Compound	Case	Method	Remark	Reaction energy (from the separated reactants to the separated products) [eV]
amorphous MoO3 with 4.1 OH per nm² (a model of molybdenum's native oxide)	reaction O-H* + Ru(EtCp)2 → O-Ru(EtCp)* + EtCpH (Ru(EtCp)2 = bis(ethylcyclopentadienyl)ruthenium) at a full inhibitor layer of butylphosphonic acid (bound by BuPO3H2 + OH* → PC4H10O3* + H2O; 3.4 per nm²), less one molecule per cell,, 1.46 nm² cell	rev-vdW-DF2//r²SCAN+rVV10	not checked against measurements; one patch of a glass that a learned potential made; the reference layer relaxed to a lower form	0.95